We ran MACE-MPA-0 (machine-learned potential) on Co4GaGe3 in R3 and found that its volume is 12 Å³/atom.

We ran DFT (LDA) on Ta3V in P2/m (ε_biax = -1.6% in the (001) plane) and found that its density of states within about 0.2 eV of the Fermi level is 1.451 states/eV per atom.

When BrCsI5RbSi in Imm2 (ε_biax = +2.4% in the (001) plane) is calculated with DFT (r2SCAN), the calculated smallest direct gap is 0.698 eV.

When Pb2SSe in R-3m (+4.5% biaxial strain in the (0001) plane) is calculated with PET-MAD-S 1.6 (machine-learned potential), the lowest optical phonon at the zone centre (negative if imaginary) is -41.23 cm⁻¹.

When half-Heusler YPdBi in F-43m is calculated with vdW-DF2, the lowest optical phonon at the zone centre (negative if imaginary) is 109.7 cm⁻¹.

When Ge3O8Si in Pmmm is calculated with DFT (r2SCAN), the volume is 9 Å³/atom.

We ran PET-OMat-S (machine-learned potential) on Cu2ZnPbS4 in Pmn21 (remark: without LO-TO splitting) and found that its highest zone-center phonon frequency is 301 cm-1.

When NbW3 in Cmmm is calculated with MACE-MPA-0 (machine-learned potential), the shear modulus (Hill average) is 124.8 GPa, the Young's modulus (Hill average) is 331.9 GPa, the Poisson's ratio (Hill average) is 0.330, the longitudinal speed of sound in a polycrystal is 5.507 km/s, the transverse speed of sound in a polycrystal is 2.777 km/s and the elastic Debye temperature is 363.9 K.